First-principles data

When ordered Zn0.75Cd0.25AsP (space group P1, No. 1) is calculated with r2SCAN+rVV10, the V/N is 21 Å³ per atom.
We ran HSE06 on Hf6PtAl2 (space group P-62m, No. 189) (biaxial ε∥ = -1%, (11-20) plane) and found that its V/N is 20 Å³ per atom.